Simulation summary

Formula  Symmetry  Theory  Heat of formation [eV per atom]
trigonal Al2BGaN4  P3m1  GGA-PBEsol  -1.0
cubic Al2IrRh  Fm-3m  GGA-PBEsol  -1.0
LaPtSb  F-43m  LDA  -1.1
monoclinic Ag2Cu2In  Cm  r²SCAN  0.1